r²SCAN run on AlVO4 (Cmcm) finished: directionally averaged hole effective mass (harmonic mean) = 1.935 m0, Voigt–Reuss–Hill shear modulus = 75.23 GPa, E_Hill = 186.9 GPa, Hill-averaged Poisson ratio = 0.242, polycrystalline longitudinal sound velocity = 7.790 km s⁻¹, aggregate shear-wave velocity VS = 4.541 km s⁻¹
r2SCAN+D3(BJ) run on SbAt₃ (#148), two-dimensional crystal, 2-layer slab finished: directionally averaged hole effective mass (harmonic mean) = 1.599 m0
MS-B86bl run on Ga₂BaO₄ (#227) finished: directionally averaged hole effective mass (harmonic mean) = 1.956 m0
mBEEF run on Mg₂Ba₂AsPH₂ (#157) finished: directionally averaged hole effective mass (harmonic mean) = 0.705 m0, mixing energy relative to BaMgAsH and BaMgPH in the P3m1 structure = 0.321 meV per atom
GGA-PBEsol run on HfZn₂O₄ (#55) finished: directionally averaged hole effective mass (harmonic mean) = 1.371 m0, Voigt–Reuss–Hill shear modulus = 59.72 GPa, E_Hill = 160.5 GPa, median energy of optical transitions = 7.983 eV, Hill-averaged Poisson ratio = 0.344
TASK run on Ag2In2GeO6 (C2/m) finished: directionally averaged hole effective mass (harmonic mean) = 1.765 m0
r2SCAN-L run on W₂S₃Te (#12), two-dimensional crystal, 2-layer slab finished: directionally averaged hole effective mass (harmonic mean) = 0.768 m0
r2SCAN+D3(BJ)-ATM run on ZrBrCl (#11), two-dimensional crystal, 1 ML finished: directionally averaged hole effective mass (harmonic mean) = 0.986 m0